At the r2SCAN0 level, Ba2CuGe2O7 (P-421m) shows a net magnetic moment μ of 0.08 Bohr magnetons per atom.
According to DFT (PBEsol), Ag₃K₃SbAs (R3m) has a strong optical absorption onset E_onset at 10 μm⁻¹ of 1.621 eV, a reflectance (589 nm) of 45.54 %, a real part of the complex refractive index at 589 nm of 4.443, an imaginary part of the refractive index at 589 nm of 1.735, a real part of the complex refractive index at 193 nm of 1.145 and an imaginary part of the refractive index at 193 nm of 1.176.
According to PET-MAD-S 1.6 (machine-learned potential), MnV₅Si₂ (P4̄m2) (+0.75% [001] uniaxial strain) has a cell volume per atom of 12.4 Å3/atom.
At the DFT (PBEsol) level, MnLaSiN (P4/nmm) (-2.4% [001] uniaxial strain) shows an E_strain of 6.602 meV/atom and a σ_uniaxial (tensile > 0) of -5.791 GPa.
According to rVV10, Li7BiO6 (R3) (on the lattice of Li7NbO6) has a computed band gap Eg of 2.58 eV.
At the DFT-LDA level, C₄H₂N₄S₄ (C2/c) (external pressure of 4.5 GPa) shows a reciprocal of the direction-averaged inverse hole effective mass of 2.366 m_0.
At the r2SCAN meta-GGA level, BiAlPd₆ (Amm2) shows a computed band gap Eg of 0.00 eV.
At the PET-MAD-S 1.6 (machine-learned potential) level, VCaAsO₆ (P312) shows a C44 of 45.55 GPa, a Poisson's ratio (Voigt–Reuss–Hill average) of 0.305, a longitudinal acoustic velocity (polycrystalline average) of 6.900 km s⁻¹, a transverse elastic wave velocity in the polycrystal of 3.656 km s⁻¹ and a Debye temperature (elastic) of 536.5 K.